Computed values

Crystal	Space group	Case	Functional	Remark	Result
IGZO	P2/m, no. 10	O-O pair (O_i–O_i), Ga and Zn ordered in rows, charge -2, on the O site with 2 Ga at 1.89 to 1.90 Å and 2 Zn at 1.99 to 2.34 Å, atom: Zn with 6 O at 1.98 to 2.48 Å, 2.1 Å from the defect	r2SCAN ΔSCF	such values missed their lab check, which had only other elements	E_B(Zn 2p) − E_B(Zn 2p, perfect crystal) -0.91 eV; Zn 2p BE shift due to initial-state effects, relative to the perfect lattice -0.97 eV; final-state contribution to the Zn 2p core-level shift relative to the perfect crystal 0.06 eV
polar orthorhombic (space group No. 29) Hf0.5Zr0.5O2 with La on 6.25% of cation sites, compensating V_O on 1.56% and uncompensated V_O on 1.56% of O sites	-	stress-free, one quasi-random Hf15Zr15La2O62 cell	r2SCAN+rVV10	-	average Bader charge of La 2.04 e; average Bader charge of Hf 2.70 e; average Bader charge of Zr 2.64 e; average Bader charge of O -1.36 e
amorphous mixed oxide of indium, gallium and zinc in the atomic proportions 1:2:1	-	Ga atom (bonded to 5 O; 3.56 Å from the defect) at interstitial H (charge -1; as H on metal; nearest metals Zn at 1.8 Å, In at 1.9 Å, Zn at 2.8 Å, Ga at 3.0 Å and Zn at 3.2 Å)	r²SCAN	not checked against measurements; a learned potential made the glass; usually not the lowest form at this charge; includes a lasting rearrangement of the glass; without the cell's charged background, about 0.2 eV higher per unit of positive charge; with the core hole its sign may differ	initial-state chemical shift of the Ga 1s binding energy from its mean in the defect-free film 0.30 eV; ΔE_B(Ga 1s, initial state) with respect to the same site in the defect-free cell 0.00 eV
surface step CH3N(CH)CH2CN(CH3)CH3* + O* → CH3N(C)CH2CN(CH3)CH3* + OH* on the (111) face of nickel	-	-	r2SCAN+rVV10//rev-vdW-DF2	the same calculation in rev-vdW-DF2 missed its lab check; a lower path, on which other bonds change too, may exist	E_act vs. separately adsorbed reactants 1.12 eV
thermal atomic layer deposition of rhodium on the Rh(111) surface from Rh(Me-amd)(CO)2 and N2O	-	doses: 10 Pa for 2 s then 100 Pa for 10 s, with 5 s purges, Me-amd: N,N'-dimethylacetamidinate	a mean-field microkinetic model on rev-vdW-DF2 (worse than guessing on published processes)	this model missed its lab check; the model has no sink for the precursor's carbon, so any that stays limits growth; unlimited, CVD-like growth from an endless supply of gas, with solid C favoured	net Rh atom uptake per ALD cycle at 400 °C 28 atoms/nm²
NiSi2	Fm-3m	free-standing 1.24 nm thick (111) film, 12 atomic layers, both faces Si-terminated and cut 0.78 Å above the next Ni layer, with 8 O atoms/nm² adsorbed in an ordered layer on the top face, 300 K, current along [10-1], by projection on atomic spheres	r²SCAN	-	G_layer/G_total (ballistic, layer 12 from the top, Si) 7.7 %
GaMe3 adsorbed on hydroxylated rutile SnO2(110), with 4.7 terminal OH and 4.7 bridging OH per nm²	-	coverage 0.78 per nm², intact	HSE06-D3//r2SCAN+rVV10	not checked against measurements; depends on the slab's thickness	adsorption energy (negative if bound) -0.89 eV
non-crystalline In-Ga oxide of metal composition In:Ga = 1:1	-	O atom (bonded to 1 In and 2 Ga; 2.96 Å from the defect) at interstitial H (charge -1; as H on metal; nearest metals In at 1.8 Å, Ga at 2.7 Å, In at 2.8 Å, Ga at 2.9 Å and Ga at 3.1 Å)	LAK on r2SCAN geometries	such values missed their lab check; a learned potential made the glass; usually not the lowest form at this charge	¹⁷O QCC (C_Q) 4.28 MHz
H_i near the SiO2/Si-strained Si0.75Ge0.25(110) interface	-	5.2 Å into the amorphous SiO2 from interface 2, bonded to 1 O at charge +1, bonded to 1 Si at charge -1	HISS	one site in one model; its depth differs with its charge; the same calculation in HSE06 missed its lab check	effective correlation energy U for defect charge q = 0 -1.14 eV
NH2⁻ + IrCl fragmentation channel of gas-phase IrCl(NH2)⁻	-	-	ωB97M-V//ωB97X-D3(BJ)	not checked against measurements	D(0 K) 4.97 eV
Wulff shape of θ (C2/m) Al2O3	-	with water at a chemical potential of -1.5 eV from a free molecule's energy at 0 K, built from the faces (-201), (001), (010), (100)	r2SCAN+rVV10	not checked against measurements	area share of the (100) faces 42 %; area share of the (001) faces 33 %; area share of the (-201) faces 5 %; area share of the (010) faces 20 %
pristine (010) facet of Pnma NiSi (smallest lattice constant b)	-	O atom (in OH; bonded to H, and to Si of the surface) of reacted CF3COOH (split into OH (on Si) and C2F3O (on Ni and Si)), coverage 0.89 per nm²	r2SCAN ΔSCF on r2SCAN+rVV10 geometries	its lab check passed, but had no case like this; the thin slab distorts; the surface is metastable, as it has a lower form; other products may be lower	O 1s binding energy (referenced to the Fermi level, calibrated to one measured line) 531.27 eV
(0001)-oriented wurtzite Al0.67Sc0.33N between shorted (110)-oriented platinum electrodes	-	8 cation planes thick, ordered alloy with zigzag chains of the rarer cation, fcc Pt strained to fit the film, abrupt single-domain model, planes counted from the interface that the polarization points away from	r2SCAN+rVV10	not checked against measurements; the electrode is strained by up to 6.5%	out-of-plane polar displacement of cations relative to anions in cation layer 7 0.49 Å; out-of-plane polar displacement of cations relative to anions in cation layer 8 0.57 Å
gaseous SiCl2(OEt)	-	name: dichloro(ethoxo)silicon	ωB97X-D3(BJ)	-	shortest distance from the central silicon atom to a ligand chlorine atom 2.045 Å; longest center-to-ligand Si–Cl distance 2.063 Å; R_Si–O 1.625 Å; θ(Cl–Si–Cl) 110 deg; smallest angle between Si–Cl and Si–O bonds at the same Si atom 107 deg; largest Cl–Si–O bond angle 110 deg
Li + Ni system (two neutral atoms in free space)	-	lowest electronic state found	scalar-relativistic r2SCAN	-	E_HOMO at R = 0.7 Å -3.52 eV; E_HOMO at R = 0.8 Å -3.59 eV; E_HOMO at R = 0.9 Å -3.74 eV; E_HOMO at R = 1 Å -3.94 eV; E_HOMO at R = 1.1 Å -4.15 eV; E_HOMO at R = 1.2 Å -4.22 eV
gaseous TaBr4	-	name: tantalum tetrabromide	binary-encounter-Bethe (BEB) theory on Hartree-Fock orbitals with an ωB97M-V threshold	not checked against measurements; Hartree-Fock's electronic state may differ from DFT's	peak electron-impact total ionization cross section (TICS) 19.0 Å²; energy of the electron-impact ionisation cross-section maximum 64 eV
polar orthorhombic (Pca21) Hf0.5Zr0.5O2 with S on 6.25% of the anion sites	-	stress-free, one quasi-random Hf16Zr16O60S4 cell	r2SCAN+rVV10	-	CN_eff(Hf) 6.5; mean bond length around Hf 2.145 Å; CN_eff(Zr) 6.4; mean bond length around Zr 2.156 Å; CN_eff(O) 3.4; mean bond length around O 2.143 Å
4H-silicon carbide	-	F-F pair (F_i–F_i), in its lowest form at each charge	HSE06	the pair may not be bound; not checked against measurements	minimum principal component of the elastic dipole tensor, charge state -2, Fermi level at the valence band maximum (positive for expansion) 22.0 eV; elastic dipole tensor, middle principal component, q = -2, E_F at VBM, positive if the defect expands the lattice 22.1 eV; largest elastic dipole eigenvalue at charge -2, Fermi energy at the valence-band maximum (positive if the lattice expands) 33.0 eV
amorphous mixed oxide of indium, gallium and zinc in the atomic proportions 1:1:2	-	O atom (bonded to 1 In, 1 Ga and 2 Zn; to 1 In, 1 Ga and 1 Zn without the defect; 3.72 Å from the defect) at an O vacancy holding two H (charge 0; as two H on metals; the missing O was bonded to 2 In and 2 Zn; nearest metals Zn at 2.1 Å, Zn at 2.2 Å, In at 2.2 Å, In at 2.5 Å and Zn at 3.5 Å)	LAK on r2SCAN geometries	such values missed their lab check; a learned potential made the glass	¹⁷O QCC (C_Q) 1.19 MHz
gaseous AlH(CH3)Cl	-	-	ωB97X-D3(BJ)	-	permanent electric dipole moment (μ) 1.95 D
bixbyite In2O3	Ia-3	Cu on In's site, charge +1, spin 3/2, on the In site with 6 O at a mean 2.18 Å, about C1 symmetry, nucleus: Cu with 6 O at 1.99 to 2.08 Å, part of the defect and with the most spin	PBEsol on HSE06 geometries	transition-metal guests' couplings missed their lab check; the ground state is unsure; not a gapped ground state in this method; much of the isotropic part may be the PAW potential's error; the orbital term is left out, and may be large	⁶³Cu isotropic hyperfine constant -131 MHz
SiO2 (amorphous, densified)	-	one N2 molecule, at one cell's bottleneck, in a ring of 9 Si and 9 O atoms, centred 2.12 Å from the nearest atom of the undisturbed glass, closest contact N to O 2.42 Å	transition-state theory on r2SCAN+rVV10	not checked against measurements; the glass is a bond-switching model; uncertain by an order of magnitude or more; a real film may be far more permeable	decimal logarithm of the permeability P (mol m⁻¹ s⁻¹ Pa⁻¹) of that simulation cell in the dilute-gas limit at 25 °C -50.8; decimal logarithm of the permeability P (mol m⁻¹ s⁻¹ Pa⁻¹) of that simulation cell in the dilute-gas limit at 200 °C -37.8; decimal logarithm of the permeability P (mol m⁻¹ s⁻¹ Pa⁻¹) of that simulation cell in the dilute-gas limit at 400 °C -31.2; decimal logarithm of the permeability P (mol m⁻¹ s⁻¹ Pa⁻¹) of that simulation cell in the dilute-gas limit at 900 °C -24.4
gas-phase reaction ZnH(NMe2) → Zn(NMe2) + H	-	-	a collision-limit estimate on ωB97M(2)//PBE0-D3(BJ)	not checked against measurements	log10 k_∞ (s⁻¹), upper bound, 200 °C -21.2; log10 k_∞ (s⁻¹), upper bound, 300 °C -14.5; log10 k_∞ (s⁻¹), upper bound, 400 °C -9.9
brookite TiO2 with 4 Ge for Ti in 8 formula units	-	one quasi-random cell, stress-free	HSE06 on r2SCAN+rVV10 geometries	the same calculation in r2SCAN+rVV10 missed its lab check; these methods wrongly put other TiO2 phases below rutile; the brookite cell's phonons weren't tested	relative energy (rutile = 0) 38.2 meV per formula unit
4H-SiC (P63mc) with In on 2.08% of the C sites (1.0×10²¹ cm⁻³)	-	periodic array of neutral dopants, site beside 4 Si (hexagonal), at the undoped r2SCAN lattice, site symmetry 3m, no spin-orbit coupling	TASK on r2SCAN geometries	not checked against measurements; another form is close in energy, and other methods may prefer it	theoretical mean energy of the lowest minority-spin impurity band in the gap (above the valence band edge) 1.41 eV; theoretical bottom of the lowest minority-spin impurity band in the gap (above the valence band edge) 1.36 eV; theoretical top of the lowest minority-spin impurity band in the gap (above the valence band edge) 1.44 eV; occupancy of the lowest minority-spin impurity band in the band gap 100 %; share on In of the lowest minority-spin impurity band in the gap 31 %; site-projected weight on the neighbors of In (lowest in-gap impurity band, minority spin) 26 %
gas-phase reaction Ba(NEtMe)2 → Ba(NEtMe) + NEtMe	-	-	a collision-limit estimate on ωB97M(2)//PBE0-D3(BJ)	not checked against measurements	log10 k_∞ (s⁻¹), upper bound, 200 °C -8.8; log10 k_∞ (s⁻¹), upper bound, 300 °C -3.9; log10 k_∞ (s⁻¹), upper bound, 400 °C -0.4
silicon	-	Au-F pair (Au_Si–F_i), charge +1, spin 1/2, about Cs symmetry, nucleus: Si with 4 Si at 2.34 to 2.36 Å, 5.79 Å from the atom with the most spin	HSE06	the isotropic part lacks core polarization	²⁹Si A-tensor principal component of least magnitude -10.7 MHz; intermediate-magnitude principal value of the ²⁹Si hyperfine tensor -11.2 MHz; silicon-29 hyperfine interaction along the principal axis of strongest coupling -17.4 MHz
gaseous Rh(Me-amd)	-	name: (N,N'-dimethylacetamidinato)rhodium	ωB97M-V//ωB97X-D3(BJ)	not checked against measurements; a ground state's spin is unsure	VIE 6.40 eV; ionization energy (adiabatic) 6.29 eV; adiabatic electron affinity E_ea 0.26 eV; vertical detachment energy of the anion 0.41 eV
a Ga dangling bond (backed by three N) near the interface of SiO2 on the polar faces of Al0.25Ga0.75N	-	0.6 Å into the Al0.25Ga0.75N from interface 1, the metal face, (0001), of Al0.25Ga0.75N against SiO2, total charge 0, reaction: Ga• + HCl → Ga-Cl + H	HSE06	one path at one site in one model; the released atom ends up bonded, not free; an end point may not be fully relaxed; may include a change elsewhere in the stack; more than one step, with one saddle converged; not checked against measurements	reverse barrier 0.99 eV
SrTiO3/BaTiO3 superlattice (perovskite structure, (001) orientation)	-	3 and 1 cation planes in turn, stress-free, space group Pc, pseudocubic axes a ≤ b, single domain at 0 K and fixed strain	LDA	the same calculation in r2SCAN+rVV10 missed its lab check; a very soft mode makes the permittivity uncertain normal to the layers; functionals disagree over twofold along one direction; the cell is polar, so this may be a frozen ferroelectric's response; its symmetry isn't settled; omits the quantum motion that keeps real SrTiO3 non-polar	mean static dielectric constant ε_0 432; out-of-plane ε_s 620; static dielectric constant along a 339; static dielectric tensor component ε_bb 339; static relative permittivity along the c axis 620
a shorted capacitor of tetragonal (P4mm) PbTiO3 (001) between Al(001) electrodes	-	17 cation planes thick, ending in TiO2, fcc Al strained to fit the film, abrupt single-domain model	PBEsol with a finer k-mesh on r2SCAN+rVV10 geometries	the same calculation in HSE06 missed its lab check; sensitive to the k-mesh; carriers spilled into the film in r2SCAN+rVV10, so barriers and fields reflect a pinned band edge, not the interface	conduction-band offset from the electrode Fermi level (P away from the interface) 0.00 eV; n-type SBH (polarization into the interface) -0.29 eV; p-type SBH (polarization away from the interface) 1.64 eV; hole Schottky barrier height with polarization pointing toward the interface 1.93 eV
magnesia	-	Ag in an interstitial position	r2SCAN with HSE06 band edges	a lower state may be missing; the carriers may be the host's own; a charge may not be stable	q_max (stable charge states) 3 e